DFT results

clean α-Al2O3(0001), reaction Al* + HCOOH(g) → Al(HCOO)* + H* (on O) at a top Al atom (originally bonded to 3 O), surface unit cell of 1.37 nm²
functional: ωB97M-V//r²SCAN+rVV10
remark: not checked against measurements
reaction energy of the ligand uptake step: -2.47 eV

α-AlF3(01-12) with one added AlF3 unit, reaction Al* + PMe3(g) → Al(PMe3)* at the added Al atom (originally bonded to 5 F), 1.92 nm² cell
functional: r²SCAN+rVV10
remark: not checked against measurements; a state may be metastable
reaction energy of the ligand uptake step: -0.99 eV

amorphous HfO2 surface with an F coverage of 6.7 nm⁻², reaction Hf(CH3)* + F* + Al(CH3)3(g) → Hf(CH3)2* + AlF(CH3)2(g) at a top Hf atom (originally bonded to 5 F and 1 O), surface unit cell of 1.19 nm²
functional: RPBE//r²SCAN+rVV10
remark: not checked against measurements; a state may be metastable; one patch of a glass that a learned potential made; the surface is metastable, as it has a lower form
reaction energy of the ligand uptake step: 0.71 eV